Computed values

DFT-r2SCAN predicts that the point defect N_{i} in B-tantala in C2/c (remark: this charge state isn't settled) has a Bader charge of the N atom in charge state +5 of 0.93 e.
r²SCAN+rVV10 gives the point defect N_{S} in Ge4SSe3 in P-1 (ordered alloy) a Bader charge of the N atom in charge state -1 of -1.55 e.
r²SCAN+rVV10 predicts that the point defect N_{i} in indium phosphide has a Bader charge of the N atom in charge state +2 of -1.66 e.